With r2SCAN+rVV10, we obtain for the (100) surface of ordered SiTe0.25S0.75 in Pmn21, no. 31 an electron affinity χ from a semilocal functional of 4.41 eV and a semilocal ionization energy of 4.68 eV.
With r2SCAN+rVV10, we obtain for the (0001) surface of Mg2Al2Po5 in P-3m1, no. 164 an electron affinity χ from a semilocal functional of 4.10 eV and a semilocal ionization energy of 4.23 eV.
With r2SCAN+rVV10, we obtain for the (010) surface of Tb(SeO3)Cl in Pnma (remark: 4f levels left out) an electron affinity χ from a semilocal functional of 2.77 eV and a semilocal ionization energy of 7.68 eV.
Calculations on the (10-10) surface of Tl3AsO4 in P63 with r2SCAN yield an electron affinity χ from a semilocal functional of 2.65 eV and a semilocal ionization energy of 5.53 eV.
With r2SCAN+rVV10, we obtain for the (100) surface of ZrSnO4 in Cmmm, no. 65 an electron affinity χ from a semilocal functional of 4.91 eV and a semilocal ionization energy of 7.76 eV.
Calculations on the (0001) surface of InGeTe3 in P-31m with r2SCAN+rVV10 yield an electron affinity χ from a semilocal functional of 4.81 eV and a semilocal ionization energy of 5.20 eV.
Calculations on the (10-14) surface of KDyTe2 in R-3m, no. 166 with r2SCAN+rVV10 (remark: 4f levels left out) yield an electron affinity χ from a semilocal functional of 3.18 eV and a semilocal ionization energy of 4.74 eV.
When the (110) surface of GaAs (F-43m) is measured, the electron affinity is 4.07 eV (single crystal, (110) face, photoelectric threshold minus gap) and the ionisation energy is 5.47 eV ((110) face, 300 K, photoelectric threshold). With r2SCAN+rVV10, we obtain for the (110) surface of zinc-blende GaAs in F-43m an electron affinity χ from a semilocal functional of 4.09 eV and a semilocal ionization energy of 5.12 eV.